First-principles data

r²SCAN gives hexagonal Y3Ni2AuAl3 in P-62m an E_form of -0.66 eV atom⁻¹.

r²SCAN predicts that trigonal TiMoTaO6 in P-31c has an E_form of -2.79 eV atom⁻¹.

HSE06 predicts that hexagonal YRu2Hg3 in P6/mmm has a magnetization M of 0.48 Bohr magnetons per atom.

PBEsol predicts that Hf2MoMn3 in R-3m has an E_form of -0.24 eV atom⁻¹.

PET-MAD-S 1.6 (machine-learned potential) predicts that monoclinic K6Na6BiAs3 in Cm has a VRH shear modulus G of 10.37 GPa, a modulus of elasticity (Hill average) of 25.69 GPa, a Poisson's ratio (Voigt–Reuss–Hill average) of 0.239, an isotropic aggregate VP of 3.408 km s⁻¹, an aggregate shear-wave velocity VS of 1.997 km s⁻¹ and a Debye temperature from elastic constants of 207.2 K.

SCAN+rVV10 gives monoclinic Si8Ge3C3Sn2 in Pm (at 1.5 gigapascals) a DOS within ~0.4 eV of EF of 0.103 states/eV per atom.

evGW0@r2SCAN predicts that C4HN5 in P21/c (+1.5% uniaxial strain along [100]) has a theoretical band-gap energy of 7.25 eV.

PBEsol gives tetragonal Zn2VSe4 in I-4 (ε_biax = +2.4% in the (001) plane, all other strains zero) a magnetization M of 0.14 Bohr magnetons per atom.